With PET-MAD-S 1.6 (machine-learned potential), we obtain for hexagonal V3NbTa2N6 [P-6, no. 174] a stiffness matrix element C44 of 190.8 GPa, a frequency of the highest optical mode at Γ in the computed cell of 757.5 1/cm, an energy relative to the composition-weighted average of TaVN2 and NbVN2 in their P-6 forms of -5.952 meV atom⁻¹, a VRH Poisson's ratio of 0.242, a polycrystalline longitudinal elastic wave velocity v_l of 7.878 km/s and a polycrystalline transverse sound velocity of 4.595 km/s.